Simulation summary

Calculations on ZrPt<sub>5</sub>Au<sub>2</sub> (space group #69) with r²SCAN yield a CIELAB lightness of 85, a CIELAB a* of -4, a CIE 1976 b* coordinate of 2 and a C* (CIELAB color) of 4.
Calculations on LaSc<sub>2</sub>Ir<sub>9</sub> (space group #166) with r²SCAN yield a CIELAB lightness of 85, a CIELAB a* of -1, a CIE 1976 b* coordinate of 2 and a C* (CIELAB color) of 3.
Calculations on Y<sub>3</sub>PdAu<sub>2</sub> (space group #123) with r²SCAN yield a CIELAB lightness of 69, a CIELAB a* of 12, a CIE 1976 b* coordinate of 21 and a C* (CIELAB color) of 24.
Calculations on Mg<sub>2</sub>Pd<sub>3</sub> (space group #123) with r²SCAN yield a CIELAB lightness of 82, a CIELAB a* of -1, a CIE 1976 b* coordinate of 4 and a C* (CIELAB color) of 5.
Calculations on LiPt7 (space group Fm-3m) with r²SCAN yield a CIELAB lightness of 91, a CIELAB a* of -1, a CIE 1976 b* coordinate of 6 and a C* (CIELAB color) of 6.
Calculations on SrIr<sub>6</sub>SiAs<sub>3</sub> (space group #187) with r²SCAN yield a CIELAB lightness of 76, a CIELAB a* of -3, a CIE 1976 b* coordinate of 0.00 and a C* (CIELAB color) of 3.
Calculations on NiPd<sub>4</sub> (space group #166) with r²SCAN yield a CIELAB lightness of 86, a CIELAB a* of 1, a CIE 1976 b* coordinate of 3 and a C* (CIELAB color) of 3.
Calculations on Mg<sub>2</sub>AuZn (space group #11) with r²SCAN yield a CIELAB lightness of 88, a CIELAB a* of 1, a CIE 1976 b* coordinate of 1 and a C* (CIELAB color) of 1.
Calculations on Y2AgAu (space group P4/mmm) with r²SCAN yield a CIELAB lightness of 70, a CIELAB a* of 4, a CIE 1976 b* coordinate of 16 and a C* (CIELAB color) of 17.
With r²SCAN, we obtain for Y<sub>3</sub>Sn<sub>2</sub>Si<sub>2</sub> (space group #12) a CIELAB lightness of 74, a CIELAB a* of 1, a CIE 1976 b* coordinate of 0.00 and a C* (CIELAB color) of 1.
Calculations on Y4Pd12Si (space group Im-3m) with r²SCAN yield a CIELAB lightness of 78, a CIELAB a* of -1, a CIE 1976 b* coordinate of -2 and a C* (CIELAB color) of 2.
Calculations on Y6GeBi2Te3 (space group C2/m) with r2SCAN+rVV10 yield a CIELAB lightness of 66, a CIELAB a* of 0.00, a CIE 1976 b* coordinate of 0.00 and a C* (CIELAB color) of 0.00.
Calculations on Cu<sub>3</sub>Ga (space group #194) with r²SCAN yield a CIELAB lightness of 82, a CIELAB a* of 15, a CIE 1976 b* coordinate of 14 and a C* (CIELAB color) of 21.
With r²SCAN, we obtain for Zr<sub>2</sub>SbP (space group #194) a CIELAB lightness of 73, a CIELAB a* of 0.00, a CIE 1976 b* coordinate of 1 and a C* (CIELAB color) of 1.
Calculations on Mg<sub>14</sub>CuBi (space group #187) with r²SCAN yield a CIELAB lightness of 94, a CIELAB a* of 0.00, a CIE 1976 b* coordinate of 0.00 and a C* (CIELAB color) of 0.00.
Calculations on CaBi<sub>2</sub>NbO<sub>8</sub> (space group #65) with r²SCAN yield a CIELAB lightness of 51, a CIELAB a* of -3, a CIE 1976 b* coordinate of -6 and a C* (CIELAB color) of 6.